First-principles data

Crystal, Symmetry, Case, Theory, Remark, Result
GaCuHf, P63/mmc, crystal structure from r2SCAN, r2SCAN meta-GGA, the lattice has imaginary phonons at 295 K in one or more functionals, "product of bulk resistivity and electron mean free path for current along a, with constant mean free path 11.4 ×10⁻¹⁶ Ω m²; c-axis ρ₀λ figure of merit in the constant-mean-free-path approximation 8.98 ×10⁻¹⁶ Ω m²; ρ0λ from the directionally averaged conductivity in the constant-mean-free-path approximation 10.5 ×10⁻¹⁶ Ω m²"
Ga2Ir, Cmcm, "after r2SCAN structural relaxation, unit cell with a < c < b", HSE06 hybrid DFT, -, "product of bulk resistivity and electron mean free path for current along a, with constant mean free path 9.47 ×10⁻¹⁶ Ω m²; product of bulk resistivity and electron mean free path for current along b, with constant mean free path 62.0 ×10⁻¹⁶ Ω m²; c-axis ρ₀λ figure of merit in the constant-mean-free-path approximation 54.9 ×10⁻¹⁶ Ω m²; ρ0λ from the directionally averaged conductivity in the constant-mean-free-path approximation 21.4 ×10⁻¹⁶ Ω m²"
NiAs2, Pbca, "r2SCAN structure, axes a < b < c", DFT (PBEsol), -, "product of bulk resistivity and electron mean free path for current along a, with constant mean free path 53.4 ×10⁻¹⁶ Ω m²; product of bulk resistivity and electron mean free path for current along b, with constant mean free path 49.3 ×10⁻¹⁶ Ω m²; c-axis ρ₀λ figure of merit in the constant-mean-free-path approximation 36.2 ×10⁻¹⁶ Ω m²; ρ0λ from the directionally averaged conductivity in the constant-mean-free-path approximation 45.0 ×10⁻¹⁶ Ω m²"
Cu4MgY, F-43m, crystal structure from r2SCAN, LAK, -, ρλ at constant λ 13.3 ×10⁻¹⁶ Ω m²
Zn7Nb6, R-3m, crystal structure from r2SCAN, r2SCAN meta-GGA, -, "product of bulk resistivity and electron mean free path for current along a, with constant mean free path 36.7 ×10⁻¹⁶ Ω m²; c-axis ρ₀λ figure of merit in the constant-mean-free-path approximation 24.6 ×10⁻¹⁶ Ω m²; ρ0λ from the directionally averaged conductivity in the constant-mean-free-path approximation 31.6 ×10⁻¹⁶ Ω m²"
NbSn2, Fddd, "r2SCAN structure, axes a < b < c", r2SCAN meta-GGA, -, "product of bulk resistivity and electron mean free path for current along a, with constant mean free path 21.7 ×10⁻¹⁶ Ω m²; product of bulk resistivity and electron mean free path for current along b, with constant mean free path 16.8 ×10⁻¹⁶ Ω m²; c-axis ρ₀λ figure of merit in the constant-mean-free-path approximation 26.1 ×10⁻¹⁶ Ω m²; ρ0λ from the directionally averaged conductivity in the constant-mean-free-path approximation 20.8 ×10⁻¹⁶ Ω m²"
InNi2Y2, P4/mbm, crystal structure from r2SCAN, LAK, -, "product of bulk resistivity and electron mean free path for current along a, with constant mean free path 17.9 ×10⁻¹⁶ Ω m²; c-axis ρ₀λ figure of merit in the constant-mean-free-path approximation 12.5 ×10⁻¹⁶ Ω m²; ρ0λ from the directionally averaged conductivity in the constant-mean-free-path approximation 15.7 ×10⁻¹⁶ Ω m²"
Ga5CoLu, P4/mmm, crystal structure from r2SCAN, r2SCAN meta-GGA, -, "product of bulk resistivity and electron mean free path for current along a, with constant mean free path 13.8 ×10⁻¹⁶ Ω m²; c-axis ρ₀λ figure of merit in the constant-mean-free-path approximation 26.4 ×10⁻¹⁶ Ω m²; ρ0λ from the directionally averaged conductivity in the constant-mean-free-path approximation 16.4 ×10⁻¹⁶ Ω m²"
BaPd5, P6/mmm, r2SCAN structure, DFT (PBEsol), -, "product of bulk resistivity and electron mean free path for current along a, with constant mean free path 13.9 ×10⁻¹⁶ Ω m²; c-axis ρ₀λ figure of merit in the constant-mean-free-path approximation 7.86 ×10⁻¹⁶ Ω m²; ρ0λ from the directionally averaged conductivity in the constant-mean-free-path approximation 11.1 ×10⁻¹⁶ Ω m²"
InPdLi2, F-43m, -, HSE06 hybrid DFT, not checked against measurements, ρλ at constant λ 8.94 ×10⁻¹⁶ Ω m²
B20 AlPt, -, crystal structure from r2SCAN, r2SCAN meta-GGA, -, ρλ at constant λ 37.3 ×10⁻¹⁶ Ω m²
A15 SnMo3, -, crystal structure from r2SCAN, DFT (PBEsol), -, ρλ at constant λ 9.90 ×10⁻¹⁶ Ω m²
Ga4Ti2Zr, I4/mmm, crystal structure from r2SCAN, HSE06 hybrid DFT, -, "product of bulk resistivity and electron mean free path for current along a, with constant mean free path 19.6 ×10⁻¹⁶ Ω m²; c-axis ρ₀λ figure of merit in the constant-mean-free-path approximation 8.72 ×10⁻¹⁶ Ω m²; ρ0λ from the directionally averaged conductivity in the constant-mean-free-path approximation 13.8 ×10⁻¹⁶ Ω m²"
Lu3Ge4, Cmcm, "r2SCAN structure, axes a < b < c", LAK, -, "product of bulk resistivity and electron mean free path for current along a, with constant mean free path 22.0 ×10⁻¹⁶ Ω m²; product of bulk resistivity and electron mean free path for current along b, with constant mean free path 35.2 ×10⁻¹⁶ Ω m²; c-axis ρ₀λ figure of merit in the constant-mean-free-path approximation 25.5 ×10⁻¹⁶ Ω m²; ρ0λ from the directionally averaged conductivity in the constant-mean-free-path approximation 26.5 ×10⁻¹⁶ Ω m²"
Ni2LiP2, I4/mmm, crystal structure from r2SCAN, r2SCAN meta-GGA, -, "product of bulk resistivity and electron mean free path for current along a, with constant mean free path 11.0 ×10⁻¹⁶ Ω m²; c-axis ρ₀λ figure of merit in the constant-mean-free-path approximation 11.9 ×10⁻¹⁶ Ω m²; ρ0λ from the directionally averaged conductivity in the constant-mean-free-path approximation 11.3 ×10⁻¹⁶ Ω m²"
epsilon-InAu3, -, "after r2SCAN structural relaxation, unit cell with a < c < b", DFT (PBEsol), -, "product of bulk resistivity and electron mean free path for current along a, with constant mean free path 8.34 ×10⁻¹⁶ Ω m²; product of bulk resistivity and electron mean free path for current along b, with constant mean free path 9.40 ×10⁻¹⁶ Ω m²; c-axis ρ₀λ figure of merit in the constant-mean-free-path approximation 11.0 ×10⁻¹⁶ Ω m²; ρ0λ from the directionally averaged conductivity in the constant-mean-free-path approximation 9.46 ×10⁻¹⁶ Ω m²"